Simulation summary

Q: What does r2SCAN+rVV10 give for an isolated slab with 8 metal-atom layers built from bulk ferroelectric Pca21 Hf0.5Zr0.5O2 in the (101) orientation (c-axis polarization, alternating hafnium and zirconium planes, uptake of 2 OH⁻ per 37 Å² on the positive face and as many H⁺ on the negative face) (remark: not checked against measurements)?
A: The relative energy of the parent bulk polymorph, referenced to bulk monoclinic P21/c is 38.7 meV per cation.

Q: What does RPBE on PBEsol geometries give for fluorine interstitial at a 71° mixed dislocation with Burgers vector b = 1/2⟨111⟩ in Mo [No. 229] (Burgers vector b = 1/2⟨111⟩, ξ = ⟨111⟩, glide on (110), linear defect density of 1 per 8.1 Å) (remark: the same calculation in r2SCAN missed its lab check in other metals)?
A: The segregation energy to the dislocation, sign chosen so that positive means attraction is 2.89 eV.

Task: estimate the r2SCAN-D4//ωB97X-D3(BJ) result for the gas-phase dissociative ionization e⁻ + ZrH2Cl → ZrHCl + H⁺ + 2 e⁻ (remark: not checked against measurements; a structure keeps a stray imaginary mode).
Answer: thermodynamic threshold energy at 0 K 16.61 eV

Q: What does GGA-PBEsol give for Al-site Ti at the [1-10] symmetric tilt Σ3 (112) grain boundary in CsCl-type RuAl (1 solute atom per 0.87 nm²) (remark: not checked against measurements)?
A: The change in Griffith work of interfacial separation per solute atom (Rice-Wang, negative if embrittling), solute kept at the site where cleavage finds it is 0.39 eV.

Task: estimate the rev-vdW-DF2 result for N substituting for one Si atom in the outermost atomic layer of Si-terminated NbSi2(10-12) (N does not stay on-site when relaxed).
Answer: N height above the topmost atoms of the clean surface 0.28 Å, off-site displacement of N 1.57 Å, nearest-neighbor N–Nb distance 1.89 Å, QTAIM charge of N -1.13 e and largest shift in a host atom's position 0.69 Å

Q: What does BEEF-vdW on rev-vdW-DF2 geometries give for an ordered monolayer of the thiol C12H23F3S (R-SH → RS* + H*, R = 12,12,12-trifluorododecyl, H* on a surface anion) on bare anatase TiO2(101) (3.45 molecules per nm², 2 per cell) (remark: this kind of calculation missed its lab check; such changes were mostly too negative; protons moved, so the layer isn't quite the equation's product)?
A: The Φ_coated − Φ_uncoated (step in E_vac at zero band bending) is -0.36 eV.

Q: What does r2SCAN + spin-orbit coupling + Boltzmann transport with a constant relaxation time give for Ba2Bi [I4/mmm] (r2SCAN structure) (remark: the same calculation in r2SCAN missed its lab check on Hall coefficients for a constant mean free path; without dispersion, so weakly bound layers or chains may lie too far apart; the mean Hall coefficient's sign depends on the scattering that is assumed; so anisotropic that a polycrystal's value can lie far from the mean)?
A: The ordinary Hall effect (OHE) coefficient in a weak a-axis magnetic field at 295 K (negative for electrons) is 5.09 ×10⁻¹⁰ m³/C, the low-field ordinary R_H (295 K, H ∥ c) is -7.33 ×10⁻¹⁰ m³/C and the ordinary ⟨R_H⟩ (295 K, B → 0, orientation average) is 0.949 ×10⁻¹⁰ m³/C.

Task: estimate the GGA-PBEsol result for off-center substitutional C at the Al site in Pt-Al compound Pt2Al3 [No. 164] (Wyckoff position 1a of Al) (remark: not checked against measurements).
Answer: defect formation energy relative to the lowest-energy C site at the Pt-rich limit where a native defect becomes spontaneous 0.40 eV, defect formation energy relative to the lowest-energy C site at the Al-rich limit where a native defect becomes spontaneous 3.46 eV and formation energy relative to the most stable C site, at the midpoint of the chemical potential range 1.58 eV

Task: estimate the rev-vdW-DF2//r2SCAN+rVV10 result for the reaction Br* + H* → HBr(g) (recombinative desorption) at an atom of a step's edge and the lower terrace's nearest (Si-Br and C-H) on otherwise H-terminated 4H-SiC(000-1) with bilayer steps (in-plane supercell area 2.62 nm²) (remark: not checked against measurements; other bonds change too).
Answer: reaction energy to the separated products 4.43 eV, reaction energy with products still adsorbed 3.72 eV and desorption energy of the volatile product 0.71 eV

Q: What does r²SCAN give for iridium at an interstitial site in α-Al2O3 (overall spin moment 1 μB when the defect charge is 0, 0 μB when it is -1, metastable arrangement when it is 0) (remark: one charge is never the lowest (negative U); from an extrapolated curve; such barriers missed their lab check, and real ones can be far lower)?
A: The classical barrier to hole trapping by the defect in charge state -1, from configuration-coordinate curves is 2.10 eV.

Q: What does ωB97M(2)//PBE0-D3(BJ) give for the gas-phase reaction B(tBu)Cl2 → BHCl2 + Me2C=CH2 (remark: the same calculation in ωB97M-V missed its lab check)?
A: The Δ‡H at 298 K (one step) is 173.7 kJ/mol.

Q: What does HSE06 on r2SCAN geometries give for an O atom (bonded to 2 In and 1 Ga; 2.88 Å from the defect) at an O vacancy holding one H (charge -1; as H on metal; the missing O was bonded to 3 In and 1 Ga; nearest metals In at 1.6 Å, In at 1.8 Å, In at 2.2 Å, Zn at 3.5 Å and Ga at 3.6 Å) in amorphous InGaZnO4 (remark: such values missed their lab check; a learned potential made the glass; metals trap two of the electrons, and in HSE06 such forms are almost never as stable as charge +1)?
A: The ¹⁷O quadrupole coupling constant (C_Q) is 4.34 MHz.

Task: estimate the RPBE//r2SCAN+rVV10 result for the reaction Mg(hfac)* + F* → Mg vacancy + MgF(hfac)(g) at a top Mg atom (originally bonded to 5 F) on MgF2 (110) (1.58 nm² slab cell) (remark: not checked against measurements).
Answer: energy cost of releasing the etch product from the surface into the gas phase 3.02 eV

Q: What does scalar-relativistic PBE0 give for an isolated pair of neutral Se and Hf atoms (lowest electronic state found, relative to the separate atoms) (remark: not checked against measurements)?
A: The interatomic potential at 0.35 Å is 8423.9 eV, the interatomic potential at 0.4 Å is 5712.4 eV, the interatomic potential at 0.45 Å is 4013.5 eV, the interatomic potential at 0.5 Å is 2888.3 eV, the interatomic potential at 0.6 Å is 1525.3 eV and the interatomic potential at 0.7 Å is 840.4 eV.

Q: What does r²SCAN give for monoclinic (P21/c) ZrO2 with Ba on 3.12% of the cation sites and Ta on 6.25% of the cation sites (stress-free, one quasi-random Zr29Ta2BaO64 cell)?
A: The mean static k value at fixed strain is 21.6, the minimum principal value of the static relative permittivity tensor at fixed strain is 17.3, the median principal value of the static relative permittivity tensor, constant strain is 23.0 and the largest principal static dielectric constant at fixed strain is 24.5.

Q: What does r²SCAN give for the F_N defect in an MIM stack of orthorhombic Hf0.5Zr0.5O2 between TiN(111) electrodes with an excess of 5.6 O/nm² (6-fold Ti-coordinated site in the electrode, 1.0 Å from interface 1, 6.3×10¹³ cm⁻²) (remark: one site in one model; not checked against measurements)?
A: The formation energy with E_F at the electrode Fermi level, relative to F2 and N2 molecules is 0.52 eV.

Q: What does r²SCAN give for an O atom (bonded to 1 In, 1 Ga and 2 Zn; 3.06 Å from the defect) at an O vacancy (charge 0; the missing O was bonded to 1 In and 3 Ga; nearest metals In at 1.8 Å, Ga at 2.0 Å, Ga at 2.3 Å, Ga at 2.3 Å and Zn at 3.5 Å) in amorphous indium gallium zinc oxide with an atomic ratio of In:Ga:Zn = 2:3:1 (remark: not checked against measurements; a learned potential made the glass; with the core hole its sign may differ)?
A: The O 1s BE shift (initial state only) vs. mean O BE of the defect-free film is -0.13 eV and the initial-state O 1s core-level shift (CLS) from the same atom's binding energy in the pristine structure is 0.02 eV.

Task: estimate the PBE0-D3(BJ)//ωB97X-D3(BJ) result for the gas-phase dissociative ionization e⁻ + BH(OMe)2 → BH(OMe)⁺ + OCH3 + 2 e⁻ (remark: not checked against measurements).
Answer: thermodynamic threshold energy at 0 K 12.05 eV

Q: What does r2SCAN+rVV10 give for the etch step *Al + *NH2 + HBr(g) → *Al-Br + NH3(g) (HBr turning NH2 into NH3) on slab of AlN(10-10) with one NH2 adsorbed at each top-layer Al site and one H at each top-layer N site (A_cell = 0.93 nm²)?
A: The highest occupied level of the slab relative to the vacuum level before reaction is -5.28 eV, the lowest unoccupied orbital energy of the initial slab on the absolute vacuum scale is -1.14 eV, the top of the slab's occupied states relative to vacuum at the end of the step, with any evolved gas removed is -5.66 eV and the E_LUMO of the reacted slab (E_vac = 0, any gas product removed) is -1.61 eV.

Q: What does r²SCAN give for wurtzite GaN doped with Zn on 12.5% of cation sites and charge-compensated by vacancies on 4.17% of the N sites (single-domain, fully relaxed Ga42Zn6N46 supercell, one special quasi-random structure) (remark: the same calculation in r2SCAN+rVV10 missed its lab check)?
A: The d33 is 3.0 pm/V, the d31 is -1.6 pm/V, the d15 is -3.5 pm/V and the film piezoelectric modulus d33,f under substrate clamping, along c is 2.15 pm/V.

Q: What does transition-state theory on r2SCAN+rVV10 give for the reaction C6H6N* + H2 → aniline + H* at a full inhibitor layer of aniline (bound by aniline → C6H6N* + ½ H2; 5.4 per nm²) on clean Cu(111) (1.48 nm² supercell, gas pressure 10 Pa) (remark: this method missed its lab check on layers' densities and losses; a higher saddle may lie on the way)?
A: The decadic logarithm of the reverse reaction rate constant, k in s⁻¹, at 250 °C is 3.7 and the base-10 logarithm of the reactive sticking coefficient, 250 °C is -8.4.

Q: What does scalar-relativistic CCSD(T) give for the Y–Xe pair (neutral atoms, isolated) (head-on approach along the lowest potential curve found, at the stated c.m. energy) (remark: not checked against measurements)?
A: The minimum approach distance at an energy of 1 eV is 2.690 Å, the minimum approach distance at an energy of 3 eV is 2.358 Å, the minimum approach distance at an energy of 30 eV is 1.654 Å, the minimum approach distance at an energy of 100 eV is 1.290 Å, the minimum approach distance at an energy of 300 eV is 0.978 Å and the minimum approach distance at an energy of 1000 eV is 0.708 Å.

Task: estimate the GGA-PBEsol result for the cadmium impurity atom on the (111) facet of Pd [No. 225] ((557) vicinal, no reconstruction, ⟨110⟩/{100} steps, terrace width 13.4 Å, Cd terrace adatom (hcp hollow), Cd–Cd separation 8.2 Å along the step direction) (remark: converged only to about 0.04 eV).
Answer: ΔΦ relative to the clean surface -0.52 eV

Task: estimate the HSE06-D3(BJ)//r2SCAN+rVV10 result for the etch step (*CH2)(*O)2SiF + HF(g) + NH3(g) → (*CH2)(*O)SiF2 + *OH + NH3(g) (HF breaking the Si-O back bond, with NH3 as the proton's relay; CH2 in place of one of the site's O neighbours) on α-cristobalite SiO2(101) with 4.9 single silanols per nm² (1.63 nm² cell) (remark: not checked against measurements).
Answer: reaction energy ΔE_r (free reactants → free products) 0.27 eV, reaction energy from separated reactants to separated products at the most favorable site found -0.29 eV and relative energy of the adsorbed product state (separated reactants = 0) -0.32 eV

Task: estimate the GGA-PBEsol result for the C interstitial at the 61.9° Σ17 (1 -5 5)/(-7 -1 1) asymmetric GB of CaF2-type CoSi2 (site 2 of 107, sorted from most to least stable with an ML potential, 0.99 solute atoms nm⁻²) (remark: not checked against measurements; may depend on the cell's size).
Answer: E(segregated) − E(most stable site in bulk CoSi2) -1.00 eV

Task: estimate the a collision-limit estimate on CCSD(T)//PBE0-D3(BJ) result for the gas-phase reaction Zr(tBu)(NMe2)3 → Zr(NMe2)3 + tBu (remark: not checked against measurements).
Answer: upper bound on log10(k∞/s⁻¹) at 200 °C -8.9, upper bound on log10(k∞/s⁻¹) at 300 °C -3.8 and upper bound on log10(k∞/s⁻¹) at 400 °C -0.2

Q: What does r²SCAN give for iron on the indium site in zinc blende InP [No. 216] (spin-polarized, total moment 5 μB at charge state 0 and 4 μB at charge state -1) (remark: this level is far from its measurements; such barriers missed their lab check, and real ones can be far lower)?
A: The E_b,n (classical, CC diagram, q = 0 before capture) is 0.14 eV, the Marcus-theory energy barrier to electron capture, initial charge 0 is 0.15 eV, the classical barrier to hole trapping by the defect in charge state -1, from configuration-coordinate curves is 1.19 eV and the Marcus-theory energy barrier to hole capture, initial charge -1 is 1.06 eV.

Task: estimate the HSE06 result for a threefold-coordinated Ge atom with one dangling bond and three Ge neighbours, near the interface between HfO2 and Ge(001) (0.7 Å into the Ge from interface 2, the lower (001) face of Ge against HfO2, total charge 0, reaction: Ge• + H2 → Ge-H + H) (remark: one path at one site in one model; the released atom ends up bonded, not free; an end point may not be fully relaxed; may include a change elsewhere in the stack; the path dips below its start; not checked against measurements).
Answer: initial-state energy, E_IS, with the lone neutral dangling bond and H2 in the gas phase as the energy zero 0.47 eV

Q: What does DD-PBE0 on HSE06 geometries give for a native oxygen interstitial in baddeleyite-type HfO2 (charge +1, spin 1/2, about C1 symmetry, nucleus: Hf with 7 O at 2.05 to 2.26 Å, 3.22 Å from the atom with the most spin) (remark: the isotropic part lacks core polarization)?
A: The A_iso(¹⁷⁷Hf) is -5.61 MHz and the ¹⁷⁷Hf dipolar HFC A_dip (A∥ = A_iso + 2A_dip) is 0.40 MHz.

Q: What does optB88-vdW//rev-vdW-DF2 give for the reaction Ni(CO)* → Ni* + CO* on Ni-terminated δ-Ni2Si(100) (axes b < a < c) (remark: this method puts whole depositions too far uphill)?
A: The reaction energy relative to isolated adsorbed species, without coadsorbate interactions is 0.04 eV.

Q: What does CCSD(T)//ωB97X-D3(BJ) give for the gas-phase EI fragmentation SnH2(NH2) + e⁻ → [SnH(NH2)]⁺ + H + 2e⁻ (remark: not checked against measurements)?
A: The thermodynamic threshold energy at 0 K is 10.00 eV.

Q: What does PBEsol ΔSCF on r2SCAN+rVV10 geometries give for a Br atom (in Br4Hf; bonded to Hf, and to W of the surface; one of 2 alike) of reacted HfBr4 (split into Br2Hf (on W) and 2 × Br (on W)) on bare W(110) (coverage 0.88 per nm²) (remark: its lab check passed, but had no case like this; other products may be lower)?
A: The Br 3d5/2 BE (vs. E_F, one-point calibration to experiment) is 69.49 eV.